bare (111)-oriented platinum surface, surface Pt atom (bonded to 9 Pt, and to N of the adsorbate; 0.1 Å above the adsorbate-free surface's top heavy atom) beside intact adsorbed NH3, adsorption density 0.94 nm⁻² by r2SCAN ΔSCF on r2SCAN+rVV10 geometries -> Pt 4f7/2 core-level binding energy relative to EF (calibrated against one experimental peak) 71.44 eV, Pt 4f7/2 binding energy shift relative to the substrate peak 0.37 eV, Pt 4f7/2 CLS in the initial-state approximation, relative to the substrate peak 0.27 eV, relaxation contribution to the Pt 4f7/2 chemical shift with respect to the substrate peak 0.10 eV